wurtzite AlSb, at 0.5 GPa by GGA-PBE → lattice constant a 4.380 Å, lattice constant c 7.209 Å, density 4.124 g/cm³, mean distance to the nearest neighbour 2.687 Å, mean distance from the Al site to its 4 nearest neighbours 2.689 Å; vs experiment: AlSb (F-43m) at ambient pressure: density = 4.28 g/cm³